First-principles data

H-covered Si(100)-p(2×1) with all dimers doubly occupied (one H per dimer Si), surface Si atom (bonded to H and 2 Si, and to Cl of the adsorbate; 0.1 Å above the adsorbate-free surface's top heavy atom) beside adsorbed atomic Cl, 0.85 nm⁻² coverage; r²SCAN on r²SCAN+rVV10 geometries (remark: a bond of the surface opens); Bader charge on Si in the ground state 1.19 e; Bader charge of Si with the core hole (hole charge included) 0.16 e
HfZrO4 (hafnium zirconium oxide) [Pc], point defect Au_{Hf}, net spin moment: 1 μB for charge 0, 0 μB for charge -1; r2SCAN meta-GGA (remark: from an extrapolated curve; such barriers missed their lab check, and real ones can be far lower); classical e⁻ capture barrier (CCD curve crossing, q_initial = 0) 1.72 eV
a-Ta2O5 at a surface coverage of 4.7 OH/nm², reaction O-TiCl3* + H2O → O-TiCl2(OH)* + HCl (co-reactant's ligand exchange; following O-H* + TiCl4 → O-TiCl3* + HCl; the grafted Ti is bonded to two O and one OH of the surface), 1.27 nm² surface cell; r²SCAN+rVV10 (remark: one patch of a glass that a learned potential made); theoretical HOMO–LUMO gap of the thin slab before reaction (including surface states) 3.11 eV; theoretical E_gap (thin slab, incl. surface states, after reaction, any gas product removed) 3.29 eV
hydroxylated α-cristobalite SiO2(101) (single silanols, 4.9 OH/nm²), reaction O-H* + SiMe2Cl2 → O-SiMe2Cl* + HCl (first ligand exchange), 1.63 nm² surface cell; transition-state theory on HSE06-D3(BJ)//r²SCAN+rVV10 (remark: r2SCAN+rVV10 missed its lab check on barriers); log10(k/s⁻¹) from the adsorbed state at 300 °C 3.8; log10(k/s⁻¹) from the adsorbed state at 400 °C 5.1
splitting of SiBrN(CH3)2* into N(CH3)2* and SiBr* on the Mo5Si3(110) surface with silicon as the outermost layer; RPBE//rev-vdW-DF2 (remark: not checked against measurements); ΔE_r (each adsorbed species calculated separately) -0.21 eV
an O vacancy with added F near the interface of amorphous La2O3 on amorphous SiO2, 0.5 Å into the amorphous La2O3 from interface 1; r2SCAN meta-GGA (remark: one site in one model; includes a wider rearrangement of the stack; not checked against measurements); binding energy versus interstitial F 4.8 Å into amorphous SiO2, positive if bound, n-type limit with E_F at the a-La2O3 CBM 1.17 eV
hydroxylated wurtzite ZnO(0001), with 5.6 bridging OH per nm², surface Zn atom (bonded to 3 O, and to N of the adsorbate; 1.1 Å below the adsorbate-free surface's top heavy atom; one of 2 alike) beside intact adsorbed Hf(NMe2)4, coverage 0.92 per nm²; PBEsol ΔSCF on r²SCAN+rVV10 geometries (remark: its lab check passed, but had no case like this; the slab has an unscreened polarization field; the slab's own field lowers the top's lines by roughly 0.2 eV against the substrate's; a bond of the surface opens); Zn 2p3/2 core-level shift with respect to the substrate line 0.01 eV
cubic ZrC (zirconium carbide) [Fm-3m], diffusion of interstitial Nb; r2SCAN meta-GGA (remark: not checked against measurements); 3D migration barrier 1.64 eV; highest saddle-point energy along the Nb diffusion path relative to bulk Nb 9.81 eV
bare Pt(111), F atom (in F5Mo; bonded to Mo; one of 5 alike) of the adsorbed product of the step MoF6 → MoF5* + F*, coverage 0.94 per nm²; r²SCAN on r²SCAN+rVV10 geometries (remark: the program warned about the relaxation's electronic state; the product may have lower forms; a charge-transfer final state, so the main line may lie higher); Bader charge of F with the core hole (hole charge included) 0.04 e; adsorbate Bader electron gain in the core-hole state (overstates charge transfer) 0.86
V_C close to the interface between nitrided SiO2 and the polar faces of 4H-SiC, d = 3.8 Å into 4H-SiC, interface 1, 4H-SiC (0001) (Si face)/nitrided SiO2; TASK (remark: one site in one model; the same calculation in HSE06 missed its lab check); Fermi level above the 4H-SiC VBM at which charge states +2 and +1 have equal formation energy 1.17 eV; Fermi level above the 4H-SiC VBM at which charge states +1 and 0 have equal formation energy 1.33 eV; Fermi level above the 4H-SiC VBM at which charge states 0 and -2 have equal formation energy 2.18 eV
reaction H2O* + O* → 2 OH* on Si-terminated TaSi2(10-12) precovered with 11.8 O per nm², 1.53 nm² surface supercell; optB88-vdW//rev-vdW-DF2 (remark: the same calculation in rev-vdW-DF2 missed its lab check on clean surfaces' barriers; the layer has a lower arrangement that the search missed; the surface itself rearranges; the layer rearranges into a lower form than its reference; the barrier may be too low, as DFT didn't follow the whole path); ΔE_a,app (covered − clean), with gas-phase reference states -0.35 eV
amorphous Ga-Zn mixed oxide with a molar Ga-to-Zn ratio of 5:1, O atom (bonded to 2 Ga and 1 Zn; to 3 Ga and 1 Zn without the defect; 3.80 Å from the defect) at an O vacancy holding two H (charge 0; as two H on metals; the missing O was bonded to 3 Ga; nearest metals Ga at 1.9 Å, Ga at 2.1 Å, Ga at 2.6 Å, Ga at 3.0 Å and Ga at 3.4 Å); HSE06 on r²SCAN geometries (remark: such values missed their lab check; a learned potential made the glass); C_Q(¹⁷O) -2.89 MHz